Computed values

According to r²SCAN+D3(BJ), TaPt₂SSe₅ [P3m1] (+0.8% biaxial strain in the (0001) plane) has a strain perpendicular to the (0001) plane of -1.128 %.
According to hybrid DFT (HSE06), KZn2BO3Cl2 [R32] (-0.75% biaxial strain in the (0001) plane) has a strain perpendicular to the (0001) plane of 0.940 %.